Calculated properties

HSE06 on r2SCAN geometries predicts that a Ga atom (bonded to 5 O; 3.56 Å from the defect) at interstitial H (charge -1; as H on metal; nearest metals In at 1.8 Å, In at 2.3 Å, In at 2.7 Å, In at 3.0 Å and Ga at 3.2 Å) in amorphous indium gallium zinc oxide with an atomic ratio of In:Ga:Zn = 3:1:1 (remark: such values missed their lab check; a learned potential made the glass; usually not the lowest form at this charge) has a C_Q(⁷¹Ga) of -24.2 MHz.

r²SCAN gives a Ga atom (neighbours O at 1.85, 1.85, 1.86 and 1.89 Å; nearest metal Ga at 3.21 Å; 2.63 Å from the defect) at interstitial H (charge +1; as a hydroxyl; nearest metals Zn at 2.4 Å, In at 2.5 Å, Zn at 2.5 Å, Ga at 2.6 Å and Zn at 2.7 Å) in amorphous indium gallium zinc oxide with an atomic ratio of In:Ga:Zn = 3:2:1 (remark: such values missed their lab check; a learned potential made the glass) a C_Q(⁷¹Ga) of 12.3 MHz and an asymmetry parameter of the nuclear quadrupole interaction of 0.28.

HSE06 on r2SCAN geometries predicts that a Ga atom (bonded to 4 O; 3.90 Å from the defect) at an O vacancy holding one H (charge -1; as H on metal; the missing O was bonded to 3 Ga; nearest metals Ga at 1.8 Å, Ga at 1.8 Å, Ga at 2.5 Å, Ga at 3.4 Å and Ga at 3.7 Å) in amorphous GaZnO_x (Ga/Zn = 5/1) (remark: such values missed their lab check; a learned potential made the glass; metals trap two of the electrons) has a C_Q(⁷¹Ga) of 11.3 MHz.

r²SCAN gives a Ga atom (bonded to 4 O; 3.89 Å from the defect) at an O vacancy with one H 2.4 Å away (charge -1; as H on metal; the missing O was bonded to 3 Ga; the metals nearest to the vacant site are Ga at 1.4 Å, Zn at 2.0 Å, Ga at 2.3 Å, Zn at 3.0 Å and Ga at 3.2 Å) in amorphous indium gallium zinc oxide with an atomic ratio of In:Ga:Zn = 1:2:1 (remark: such values missed their lab check; a learned potential made the glass; metals trap two of the electrons, and in HSE06 such forms are almost never as stable as charge +1; the sign means little, as η is near 1) a C_Q(⁷¹Ga) of -15.3 MHz and an asymmetry parameter of the nuclear quadrupole interaction of 0.99.

r²SCAN predicts that a Ga atom (bonded to 4 O; 3.01 Å from the defect) at an O vacancy (charge +2; the missing O was bonded to 1 In and 2 Ga; nearest metals Ga at 2.6 Å, In at 2.6 Å, Ga at 2.8 Å, Ga at 3.0 Å and Ga at 3.2 Å) in amorphous indium gallium zinc oxide with an atomic ratio of In:Ga:Zn = 1:4:1 (remark: such values missed their lab check; a learned potential made the glass) has a C_Q(⁷¹Ga) of 25.2 MHz and an asymmetry parameter of the nuclear quadrupole interaction of 0.57.

r2SCAN with semicore states predicts that a Ga atom (bonded to 4 O at 1.82 to 1.88 Å) (the highest in coupling of 3 such) in amorphous GaZnO_x (Ga/Zn = 1/1) (quenched sample no. 4, free of defects) (remark: such values missed their lab check; a learned potential made the glass) has a C_Q(⁷¹Ga) of 14.8 MHz.

r²SCAN predicts that a Ga atom (bonded to 4 O; 2.26 Å from the defect) at interstitial H (charge +1; as a hydroxyl; nearest metals Ga at 2.3 Å, Zn at 2.3 Å, Zn at 2.7 Å, Ga at 2.8 Å and In at 3.0 Å) in low-density amorphous InGaZnO4 (5.53 g/cm³) (remark: such values missed their lab check; a learned potential made the glass) has a C_Q(⁷¹Ga) of 21.1 MHz and an asymmetry parameter of the nuclear quadrupole interaction of 0.66.

r²SCAN predicts that a Ga atom (bonded to 4 O; 2.84 Å from the defect) at interstitial H (charge -1; as H on metal; nearest metals In at 1.7 Å, Ga at 2.7 Å, In at 2.8 Å, Ga at 2.8 Å and Ga at 3.4 Å) in amorphous In-Ga oxide (In:Ga = 1:1) (remark: such values missed their lab check; a learned potential made the glass; usually not the lowest form at this charge) has a C_Q(⁷¹Ga) of -12.6 MHz and an asymmetry parameter of the nuclear quadrupole interaction of 0.61.

LAK on r2SCAN geometries predicts that a Ga atom (bonded to 5 O; 3.75 Å from the defect) at an O vacancy holding one H (charge +1; as H on metal; the missing O was bonded to 1 Ga and 3 Zn; nearest metals Zn at 1.9 Å, Ga at 2.0 Å, Zn at 2.0 Å, Zn at 2.4 Å and Zn at 3.1 Å) in amorphous Ga-Zn oxide (Ga:Zn = 1:5) (remark: such values missed their lab check; a learned potential made the glass) has a C_Q(⁷¹Ga) of 9.1 MHz.

LAK on r2SCAN geometries predicts that a Ga atom (bonded to 4 O; 3.87 Å from the defect) at interstitial H (charge -1; as H on metal; nearest metals Ga at 1.5 Å, In at 2.5 Å, Ga at 2.8 Å, Ga at 2.9 Å and Ga at 3.2 Å) in amorphous InGaO_x (In/Ga = 1/5) (remark: such values missed their lab check; a learned potential made the glass; usually not the lowest form at this charge) has a C_Q(⁷¹Ga) of -24.1 MHz.

LAK on r2SCAN geometries gives a Ga atom (bonded to 4 O at 1.78 to 1.89 Å) in amorphous indium gallium zinc oxide with an atomic ratio of In:Ga:Zn = 2:3:1 (quenched sample no. 5, free of defects) (remark: such values missed their lab check; a learned potential made the glass) a C_Q(⁷¹Ga) of -19.6 MHz.

r2SCAN with semicore states gives a Ga atom (bonded to 5 O at 1.83 to 2.16 Å) in amorphous Ga2O3 (quenched sample no. 5, free of defects) (remark: such values missed their lab check; a learned potential made the glass) a C_Q(⁷¹Ga) of -22.4 MHz.

LAK on r2SCAN geometries predicts that a Ga atom (bonded to 4 O at 1.81 to 1.92 Å) in amorphous InGaO_x (In/Ga = 2/1) (quenched sample no. 3, free of defects) (remark: such values missed their lab check; a learned potential made the glass) has a C_Q(⁷¹Ga) of 18.9 MHz.

r²SCAN gives a Ga atom (bonded to 4 O; 3.09 Å from the defect) at an O vacancy (charge +2; the missing O was bonded to 3 Ga; nearest metals Ga at 2.3 Å, Ga at 2.4 Å, Ga at 2.7 Å, Zn at 2.9 Å and Ga at 3.1 Å) in amorphous GaZnO_x (Ga/Zn = 2/1) (remark: such values missed their lab check; a learned potential made the glass; includes a lasting rearrangement of the glass) a C_Q(⁷¹Ga) of 14.9 MHz and an asymmetry parameter of the nuclear quadrupole interaction of 0.28.

LAK on r2SCAN geometries gives a Ga atom (bonded to 5 O; 3.92 Å from the defect) at an O vacancy holding two H (charge 0; as two H on metals; the missing O was bonded to 2 In and 1 Ga; nearest metals Ga at 1.9 Å, Ga at 2.7 Å, In at 2.9 Å, Ga at 3.2 Å and In at 3.3 Å) in amorphous InGaO_x (In/Ga = 1/2) (remark: such values missed their lab check; a learned potential made the glass) a C_Q(⁷¹Ga) of 15.7 MHz.

HSE06 on r2SCAN geometries gives a Ga atom (bonded to 4 O; 3.18 Å from the defect) at two interstitial H from a split H2 (charge 0; as one H on metal and a hydroxyl; the metals nearest to either H are Zn at 1.6 Å, Zn at 2.5 Å, In at 2.6 Å, In at 2.6 Å and In at 2.8 Å) in amorphous indium gallium zinc oxide with an atomic ratio of In:Ga:Zn = 1:1:2 (remark: such values missed their lab check; a learned potential made the glass) a C_Q(⁷¹Ga) of 23.5 MHz.

r2SCAN with semicore states gives a Ga atom (bonded to 4 O at 1.81 to 1.86 Å) in amorphous GaZnO_x (Ga/Zn = 1/2) (quenched sample no. 4, free of defects) (remark: such values missed their lab check; a learned potential made the glass) a C_Q(⁷¹Ga) of 13.5 MHz.

r²SCAN gives a Ga atom (bonded to 4 O; 3.64 Å from the defect) at an O vacancy (charge +2; the missing O was bonded to 3 In and 1 Ga; nearest metals In at 1.9 Å, In at 2.2 Å, Ga at 2.4 Å, In at 2.6 Å and In at 3.3 Å) in amorphous InGaO_x (In/Ga = 3/1) (remark: such values missed their lab check; a learned potential made the glass) a C_Q(⁷¹Ga) of 26.2 MHz and an asymmetry parameter of the nuclear quadrupole interaction of 0.59.

HSE06 on r2SCAN geometries gives a Ga atom (with a share of the trapped electrons; neighbours O at 1.88, 1.90 and 1.90 Å; nearest metal Ga at 2.39 Å; 1.27 Å from the defect) at an O vacancy with one H 3.7 Å away (charge -1; as H on metal; the missing O was bonded to 1 Ga and 3 Zn; the metals nearest to the vacant site are Ga at 1.3 Å, Ga at 1.7 Å, Zn at 2.3 Å, Zn at 3.3 Å and Zn at 3.4 Å) in amorphous In-Ga-Zn oxide (In:Ga:Zn = 1:3:6) (remark: such values missed their lab check; a learned potential made the glass; metals trap two of the electrons, and in HSE06 such forms are almost never as stable as charge +1) a C_Q(⁷¹Ga) of -20.4 MHz and an asymmetry parameter of the nuclear quadrupole interaction of 0.52.

LAK on r2SCAN geometries gives a Ga atom (bonded to 5 O; 3.28 Å from the defect) at an O vacancy with one H 2.6 Å away (charge -1; as H on metal; the missing O was bonded to 1 Ga and 3 Zn; the metals nearest to the vacant site are Ga at 1.5 Å, Zn at 1.7 Å, Zn at 1.8 Å, Zn at 3.0 Å and Ga at 3.3 Å) in amorphous indium gallium zinc oxide with an atomic ratio of In:Ga:Zn = 1:3:2 (remark: such values missed their lab check; a learned potential made the glass; metals trap two of the electrons, and in HSE06 such forms are almost never as stable as charge +1) a C_Q(⁷¹Ga) of -10.7 MHz.

r²SCAN gives a Ga atom (bonded to 4 O; to 5 O without the defect; 3.02 Å from the defect) at interstitial H (charge -1; as H on metal; nearest metals In at 1.7 Å, Zn at 2.2 Å, Ga at 3.0 Å, In at 3.1 Å and In at 3.5 Å) in amorphous In-Ga-Zn oxide (In:Ga:Zn = 10:1:1) (remark: such values missed their lab check; a learned potential made the glass; usually not the lowest form at this charge; includes a lasting rearrangement of the glass) a C_Q(⁷¹Ga) of 18.3 MHz and an asymmetry parameter of the nuclear quadrupole interaction of 0.81.